Calculated properties

formula & method & minimum atom–atom distance between film and substrate [angstrom] & interface dipole barrier [eV] \\
\hline
Sb(0001)/Cu$_2$CdGeTe$_4$(110) & r2SCAN+rVV10 & 2.54 & -0.47 \\